Computed values

amorphous Ga<sub>2</sub>O<sub>3</sub> (a-Ga<sub>2</sub>O<sub>3</sub>), metal with a share of the trapped electrons at an O vacancy holding one H (charge -1; with two electrons trapped on metals); HSE06 ΔSCF on r2SCAN geometries (remark: not checked against measurements; a learned potential made the glass; some sites aren't minima in HSE06; some sites include a lasting rearrangement of the glass); 1σ spread of the Ga 2p core-level binding-energy shift over 52 sites where that atom is Ga: 0.32 eV
SiO<sub>2</sub>(101) surface (α-cristobalite) bearing 4.9 OH/nm² as single silanols, reaction O-Mn(EtCp)* + NH3 → O-Mn(NH2)* + EtCpH (co-reactant's ligand exchange; following O-H* + Mn(EtCp)2 → O-Mn(EtCp)* + EtCpH; the grafted Mn is bonded to one O and one OH of the surface), 1.63 nm² surface cell; rev-vdW-DF2//r2SCAN+rVV10 (remark: not checked against measurements); adsorption energy before reaction, E(adsorbed) − E(separated): -0.83 eV; reaction energy ΔE, separated reactants → separated products, at the most favorable site found: 0.57 eV